Computed values

Q: What does a mean-field microkinetic model on optB88-vdW//rev-vdW-DF2 (worse than guessing on published processes) give for thermal ALD of Co on Co(0001) from CoCp2, then N2O (doses: 10 Pa for 2 s then 100 Pa for 10 s, with 5 s purges) (remark: this model missed its lab check; the model has no sink for the precursor's carbon, so any that stays limits growth; saturation is unsure, as dense layers rebuild the surface; no growth of Co, with solid C favoured; that may be false, as this functional puts deposition too far uphill)?
A: The net number of Co atoms deposited per unit area per cycle at 100 °C is 0.00 atoms/nm² and the net number of Co atoms deposited per unit area per cycle at 200 °C is 0.00 atoms/nm².

Q: What does a mean-field microkinetic model on optB88-vdW//rev-vdW-DF2 (worse than guessing on published processes) give for thermal ALD of CoSi2 on Co/Si-terminated CoSi2(110) from Co(iPr-amd)2, then SiH3Cl (doses: 10 Pa for 2 s then 100 Pa for 10 s, with 5 s purges, iPr-amd: N,N'-diisopropylacetamidinate) (remark: this model missed its lab check; the precursor already loosens a ligand as it lands; the model has no sink for the precursor's carbon, so any that stays limits growth; saturation is unsure, as dense layers rebuild the surface; no growth of CoSi2, with solid C favoured; that may be false, as this functional puts deposition too far uphill)?
A: The net number of Co atoms deposited per unit area per cycle at 100 °C is 0.00 atoms/nm² and the net number of Si atoms deposited per unit area per cycle at 100 °C is 0.00 atoms/nm².